* dehydrated amorphous SiO2 with 1.4 free OH groups per nm² and strained, exposed Si atoms, B2H6 adsorbed, cell footprint 1.45 nm², gas pressure set to 10 Pa: transition-state theory on optB88-vdW//r²SCAN+rVV10 (remark: not checked against measurements; one patch of a glass that a learned potential made; the slab has a lower form) log10 of the equilibrium fractional coverage by the intact molecule at 250 °C, ignoring reactions -5.7
* β-Si3N4(0001) with 6.0 OH/nm² and 6.0 NH/nm², bis(cyclopentadienyl)ruthenium adsorbed, cell footprint 1.50 nm², gas pressure set to 10 Pa: transition-state theory on HSE06-D3(BJ)//r²SCAN+rVV10 (remark: not checked against measurements; the slab has a lower form) log10 of the equilibrium fractional coverage by the intact molecule at 250 °C, ignoring reactions -6.9